First-principles data

r2SCAN meta-GGA run on monoclinic GaBa2Ge (space group P21/m) finished: field gradient Vzz (Ga) = -3.22 ×10²¹ V/m², field gradient's asymmetry (Ga) = 0.47, quadrupole coupling size (Ga) = 13.3 MHz, highest NQR line (Ga) = 6.90 MHz, field gradient Vzz (Ge) = -5.92 ×10²¹ V/m², field gradient's asymmetry (Ge) = 0.71
r2SCAN + spin-orbit coupling run on orthorhombic MnTiB3 (space group Cmcm) finished: orbital moments (spins along c, Mn) = 0.015 μB, orbital moments (spins along a, Mn) = 0.017 μB
r2SCAN+rVV10 run on triclinic NbLiCs2S4 (space group P-1), neutral S-site vacancy, S-rich chemical potentials, position 2i, (x, y, z) = (0.38, 0.06, 0.83) finished: unrelaxed formation energy = 4.21 eV, change of net moment = 0.0 μB
HSE06 hybrid DFT run on amorphous In2O3, interstitial Ag, mean over sites (remark: this method failed its lab check; a learned potential made the glass; only 2 of 6 sites gave a value) finished: effective correlation energy U (charge +2) = 0.14 eV
r2SCAN + spin-orbit coupling run on monoclinic IrFe4V (space group C2/m) finished: orbital moments (spins along [1 0 0.47], V) = -0.009 μB, orbital moments (spins along [1 0 0.47], Ir) = 0.079 μB, orbital moments (spins along b, V) = -0.032 μB, orbital moments (spins along b, Ir) = 0.086 μB
HSE06 + spin-orbit coupling run on cubic InIrRuTi (space group F-43m), holes finished: Seebeck coefficient at 300 K (doping 1e+18 per cm³) = 356 μV/K, Seebeck coefficient at 300 K (doping 1e+19 per cm³) = 230 μV/K, Seebeck coefficient at 300 K (doping 1e+20 per cm³) = 72 μV/K
r2SCAN meta-GGA run on orthorhombic Ir2MgGe (space group Cmcm) finished: field gradient Vzz (Ir) = -4.64 ×10²¹ V/m², field gradient's asymmetry (Ir) = 0.58
r2SCAN+rVV10 run on orthorhombic Ba6TeS4 (space group Cmcm) finished: states at Fermi level with spin-orbit coupling = 0.33 per eV per atom
r2SCAN meta-GGA run on monoclinic Ca5Si2N6 (space group C2/m) finished: electron polaron mass = 2.8 m_e
r2SCAN meta-GGA run on orthorhombic GaMnZr (space group Imma) finished: Curie Weiss temperature = -1010 K
r2SCAN+U run on MgCoFeO4 (space group P4122) finished: formation energy = -1.93 eV per atom
DD-RSH-CAM run on alpha-platinum dioxide (space group P63mc), substitutional F on the O site, 2a (0, 0, 0.11) finished: transition level above valence band (0/-1) = 2.63 eV, transition level below conduction band (0/-1) = 0.95 eV
r2SCAN meta-GGA run on orthorhombic IrNiVNb (space group Pmmm) finished: field gradient's asymmetry (V) = 0.03
HSE06 hybrid DFT run on rhombohedral TmTlLi2Cl6 (space group R-3) (remark: 4f levels left out) finished: computed band gap with spin-orbit coupling = 5.14 eV, computed least direct gap with spin-orbit coupling = 5.43 eV
HSE06 + spin-orbit coupling run on Bi4SiSe7 (space group P-3m1) finished: undoped conductivity over relaxation time (c, 300 K) = 0.0045 ×10¹⁸ per Ω m s, undoped conductivity over relaxation time (c, 600 K) = 0.12 ×10¹⁸ per Ω m s, undoped conductivity over relaxation time (c, 900 K) = 0.33 ×10¹⁸ per Ω m s
r2SCAN+rVV10 with HSE06 band edges run on monoclinic TeOF2 (space group P21), F self-interstitial, growth conditions most conducive to defect formation finished: formation energy with Fermi level in mid gap = 0.92 eV